GGA-PBEsol predicts that the (112̄0) facet of HfMoN₂ [P6̄m2] (3.6 Å film) has a ⟨dNN⟩ of 2.032 angstrom, a film thickness t from the outermost nuclear positions of 2.409 angstrom and a smallest interatomic separation of 2.009 angstrom. GGA-PBE gives Al_{Si} (next to 4 Ni) in CoNiSi₄ [R3̄m] (4.17% Al) a near-Fermi-level density of states (DOS, window half-width ≈ 0.4 eV) of 0.232 states/eV per atom. GGA-PBE gives the (112̄0) facet of InAlNSb [P3m1] (5.8 Å film) (remark: doubtful) an electron work function of 4.61 eV. GGA-PBE gives sinoite (disilicon dinitride oxide) a theoretical bandgap energy of 5.81 eV.